DFT results

amorphous SiO2 surface bearing 4.1 OH groups per nm², bis(N,N'-diisopropylacetamidinato)manganese adsorbed on a full inhibitor layer of (dimethylamino)trimethylsilane (bound by SiMe3(NMe2) + H* → SiC3H9* + C2H7N; 2.8 per nm²), less one molecule per cell,, supercell area 1.45 nm², p_gas = 10 Pa by transition-state theory on ωB97M-V//r2SCAN+rVV10 (remark: not checked against measurements; crowded by its periodic images; one patch of a glass that a learned potential made; the slab has a lower form; with estimated vibrations) => log10(equilibrium coverage) of the molecularly adsorbed species at 250 °C, as a fraction of sites and with reactions neglected -6.9
clean Ru(0001), reaction Ru(EtCp)2 → C14H17Ru* + H* (by C-H scission; Ru(EtCp)2 = bis(ethylcyclopentadienyl)ruthenium) at a full inhibitor layer of phenol (bound by phenol → C6H5O* + ½ H2; 2.5 per nm²), less one molecule per cell,, slab cell with a surface area of 1.57 nm² by rev-vdW-DF2//r2SCAN+rVV10 (remark: not checked against measurements) => reaction energy from the separated reactants to the adsorbed products -1.32 eV
bare TiN(100), reaction Cu(dmap)2 → Cu(dmap)* + dmap* (Cu(dmap)2 = bis(1-dimethylamino-2-propoxo)copper), 1.78 nm² cell, gas at 10 Pa by transition-state theory on rev-vdW-DF2//r2SCAN+rVV10 (remark: this method missed its lab check on sticking probabilities; a higher saddle may lie on the way; a lower path may exist; a structure isn't fully relaxed; the adsorbed molecule has a nearly broken bond; the product can fall back, so it assumes a further step that takes 1 s) => log10 of the site-normalized net reaction rate in s⁻¹ at 150 °C, with competing channels neglected -2.1, log10 of the site-normalized net reaction rate in s⁻¹ at 250 °C, with competing channels neglected -1.6, log10 of the site-normalized net reaction rate in s⁻¹ at 350 °C, with competing channels neglected -1.3, log10 of the site-normalized net reaction rate in s⁻¹ at 450 °C, with competing channels neglected -1.1
β-Si3N4(0001) (surface groups per nm²: 6.0 Si-H, 6.0 NH), tricarbonyl(trimethylenemethane)ruthenium adsorbed, slab cell with a surface area of 1.50 nm² by r2SCAN+rVV10 (remark: not checked against measurements) => molecular adsorption energy (negative if bound) -0.53 eV
hydroxylated monoclinic HfO2(-111) slab with a terminal OH density of 2.3 nm⁻² and a bridging OH density of 2.3 nm⁻², reaction Hf(NMe2)4 → Hf(NMe2)3* + NMe2* (Hf(NMe2)4 = tetrakis(dimethylamido)hafnium) at a full inhibitor layer of aniline (bound by aniline + OH* → C6H6N* + H2O; 4.6 per nm²), less one molecule per cell,, slab cell with a surface area of 1.31 nm² by r2SCAN+rVV10 (remark: not checked against measurements; from a constrained structure, not a true saddle) => transition-state energy referenced to the reactants at infinite separation 3.23 eV, activation energy from the adsorbed state 3.98 eV, E_TS(inhibited) − E_TS(uninhibited), each at its best site 5.51 eV
clean W(110), tetrakis(dimethylamido)hafnium adsorbed on a full inhibitor layer of FC6H4NH2 (bound by FC6H4NH2 → C6H5NF* + ½ H2; 2.7 per nm²), less one molecule per cell,, supercell area 1.48 nm², p_gas = 10 Pa by transition-state theory on r2SCAN+rVV10 (remark: not checked against measurements; with estimated vibrations) => log10(equilibrium coverage) of the molecularly adsorbed species at 250 °C, as a fraction of sites and with reactions neglected -7.6
Mo native oxide, modeled as a-MoO3 with 4.1 OH/nm², reaction O-H* + Ru(EtCp)2 → O-Ru(EtCp)* + EtCpH (Ru(EtCp)2 = bis(ethylcyclopentadienyl)ruthenium) at a full inhibitor layer of butanethiol (bound by BuSH + OH* → C4H9S* + H2O; 4.1 per nm²), less one molecule per cell,, supercell area 1.46 nm², p_gas = 10 Pa by transition-state theory on HSE06-D3(BJ)//r2SCAN+rVV10 (remark: not checked against measurements; a spectator ligand has slipped on or left its metal; from a constrained structure, not a true saddle; its electronic state is in doubt; one patch of a glass that a learned potential made; other bonds change too; with estimated vibrations) => log10 of the backward rate constant (s⁻¹) at 250 °C 10.6
clean Cu(111), reaction [C4H3S]* + Ru(tmm)(CO)3 → [C4H3S]Ru(tmm)(CO)2* + CO (Ru(tmm)(CO)3 = tricarbonyl(trimethylenemethane)ruthenium) at a full inhibitor layer of thiophene (bound by thiophene → C4H3S* + ½ H2; 4.7 per nm²), less one molecule per cell,, supercell area 1.48 nm², p_gas = 10 Pa by transition-state theory on r2SCAN+rVV10 (remark: not checked against measurements; the separated products may be too high; with estimated vibrations) => E_a for desorption of the gaseous product (Arrhenius, 250 °C) 0.31 eV, log10 of the attempt frequency for desorption of the volatile product in s⁻¹ at 250 °C 14.5, log10 of the desorption rate constant of the gaseous product in s⁻¹ at 250 °C 11.5
Mo(110) surface covered by half a monolayer of oxygen on triply coordinated sites in a (2×1) pattern, reaction Ru(EtCp)2 → C14H17Ru* + H* (by C-H scission, on the surface's metal atoms; Ru(EtCp)2 = bis(ethylcyclopentadienyl)ruthenium) at a full inhibitor layer of aniline (bound by aniline → C6H6N* + ½ H2; 3.9 per nm²), less one molecule per cell,, slab cell with a surface area of 1.82 nm² by r2SCAN+rVV10 => Bader charge of the reacting C atom at the transition state -0.23 e, Bader charge of the reacting H atom at the transition state -0.20 e
pristine (100) surface of TiC, bis(ethylcyclopentadienyl)ruthenium adsorbed on a full inhibitor layer of butanethiol (bound by BuSH → C4H9S* + H*; 2.5 per nm²), less one molecule per cell,, slab cell with a surface area of 1.21 nm² by r2SCAN+rVV10 => shortest distance from the molecule's C to the surface's Ti 3.14 Å, height of the precursor's Ru relative to the undisturbed layer's topmost non-H atom 0.9 Å, sum of the Bader net atomic charges over the adsorbed molecule -0.06 e
amorphous Al2O3 surface bearing 7.2 OH groups per nm², reaction O-H* + InMe3 → O-InMe2* + CH4 (InMe3 = trimethylindium) at a full inhibitor layer of (dimethylamino)trimethylsilane (bound by SiMe3(NMe2) + H* → SiC3H9* + C2H7N; 2.7 per nm²), supercell area 1.11 nm², p_gas = 10 Pa by transition-state theory on rev-vdW-DF2//r2SCAN+rVV10 (remark: not checked against measurements; from a constrained structure, not a true saddle; one patch of a glass that a learned potential made; the slab has a lower form; with estimated vibrations) => k_B T² d ln k/dT for the reaction from the adsorbed state at 250 °C 1.13 eV, log10 of the rate constant from the adsorbed state in s⁻¹ at 250 °C 0.5, log10 of the backward rate constant (s⁻¹) at 250 °C -9.6, base-10 logarithm of the reactive sticking coefficient, 250 °C -11.1
bare cubic-phase TaN(100) with a distortion, MoO2Cl2 adsorbed on a full inhibitor layer of pyridine (bound by pyridine → C5H4N* + ½ H2; 5.2 per nm²), less one molecule per cell,, slab cell with a surface area of 1.54 nm² by rev-vdW-DF2//r2SCAN+rVV10 (remark: not checked against measurements; its electronic state is in doubt; the ideal slab's distortion is peculiar to this cell) => molecular adsorption energy (negative if bound) -3.04 eV